* beta-Si3N4, Nb_{Si} defect, charge -1, spin 1, about Cs symmetry, nucleus: Si with 4 N at 1.67 to 1.76 Å, 3.02 Å from the atom with the most spin, mean of 2 alike: PBEsol on HSE06 geometries (remark: the isotropic part lacks core polarization) isotropic part of the ²⁹Si hyperfine tensor -13.4 MHz, axial component b of the ²⁹Si hyperfine tensor (A∥ = a + 2b) 0.64 MHz
* O at the Σ = 9 (221)[1-10] symmetric tilt grain boundary in fcc Ir, 1.13 solute atoms per nm²: RPBE (remark: the same calculation in r2SCAN missed its lab check) E_seg at the most stable site (reference: most stable site in bulk Ir, negative = bound) -0.86 eV
* an O vacancy near the interface of GeO2 on Ge(110), 4.4 Å into the amorphous GeO2 from interface 1, at a site bonded to 2 Ge: TASK (remark: one site in one model; shallow levels aren't counted) equilibrium charge state for any Fermi level position in the Ge gap 0.00 e
* zinc-blende AlAs, (Si_{Al} + Be_{Al}) complex, charge 0, atom: As with 1 Be at 2.35 Å, 1 Si at 2.38 Å and 2 Al at 2.49 Å, 2.4 Å from the defect: PBEsol ΔSCF on r²SCAN geometries (remark: such values missed their lab check; one k-point can split like atoms by about 0.3 eV) As 3d core-level shift relative to the perfect crystal 0.21 eV
* Al3Sc intermetallic (Pm-3m), isolated 0.71 nm thick (111) slab, 3 atomic layers, with 3.5 F atoms/nm² adsorbed in an ordered layer on the top face, 300 K, current along [1-21]: PBEsol on rescaled r²SCAN geometries (remark: not checked against measurements; very sensitive to the Fermi level; for the clean film: very sensitive to the Fermi level) ballistic conductance relative to the clean film along the same crystal direction 1.04
* 4H-SiC:Be (P63mc, [Be] = 3.0×10²¹ cm⁻³, 6.25% of C sites), periodic array of neutral dopants, site beside 4 Si (quasi-cubic), at the undoped r2SCAN lattice, site symmetry 3m, no spin-orbit coupling: r²SCAN (remark: not checked against measurements; another form is close in energy, and other methods may prefer it; the valence band edge is ill-defined) calculated lowest minority-spin in-gap impurity band centre, E − E_VBM 0.18 eV, calculated lower edge of the lowest minority-spin in-gap impurity band relative to the VBM -0.65 eV, calculated top of the lowest impurity band in the minority-spin channel in the band gap, measured from the valence band maximum 0.90 eV, filling of the lowest minority-spin dopant-induced band in the energy gap 100 %, Be contribution to the lowest impurity band within the band gap, minority-spin channel 25 %, weight of the lowest minority-spin in-gap impurity band on the atoms neighboring Be 34 %
* conversion of adsorbed H2O and adsorbed fluorine into adsorbed HF and adsorbed OH on Pt(111): harmonic transition-state theory on RPBE//rev-vdW-DF2 (remark: a lower minimum lies just before the saddle; the saddle is mainly another motion than the bond's breaking) log10 of the forward rate constant in site⁻¹ s⁻¹ at 200 °C and unit coverages 11.4, log10 of the forward rate constant in site⁻¹ s⁻¹ at 300 °C and unit coverages 11.3, log10 of the forward rate constant in site⁻¹ s⁻¹ at 400 °C and unit coverages 11.2
* HfZrO4 (Pc), Ta on Hf's site next to interstitial H, net spin 0 μB at charge -2 and 1 μB at charge -3: HISS (remark: such values missed their lab check) relaxation energy in charge state -2, from the equilibrium geometry of charge state -3 0.87 eV, Huang-Rhys parameter for charge state -2, from the relaxed geometry of charge state -3 23, ħΩ (charge -2, -2/-3 configuration coordinate) 29 meV, relaxation energy in charge state -3, from the equilibrium geometry of charge state -2 0.80 eV, Huang-Rhys parameter for charge state -3, from the relaxed geometry of charge state -2 21, ħΩ (charge -3, -2/-3 configuration coordinate) 29 meV